Calculated properties

CaYIn (P63/mmc) was studied in isotropic Eliashberg theory in r2SCAN, where its isotropic Eliashberg T$_{c}$ equals 0.0 K.
ordered Mg$_{0.25}$Cd$_{0.75}$Se (I$\bar{4}$2m) (carriers: holes) was studied in a thermal average over PBEsol's bands (fitted to HSE06's, with spin-orbit coupling), where its conductivity effective mass of holes from the HSE06 band structure equals 0.898 m0.